First-principles data

When TlPbI3 (Cmcm) is measured, the band gap is 2.3 eV (indirect). DD-r²SCANH with spin-orbit coupling predicts that TlPbI3 (space group Cmcm) has a calculated bandgap energy of 2.41 eV. PBEsol+DMFT at 600 K with a fixed double counting gives Sr3NiPt5 (space group #164) (double counting: fixed, kelvin: 600) a magnetic-ion character at the poorer band edge in DMFT, set to 0 if gapless or if a wide band determines the gap of 0.00 %. r²SCAN predicts that V2Mn6Ru16CuAl6Si (space group #225) has a modulus of elasticity in shear of 137 GPa and a modulus of elasticity in tension of 344 GPa. r²SCAN+rVV10 gives Cd3TeO5 (space group #71) a ΔHf of -0.99 eV/atom.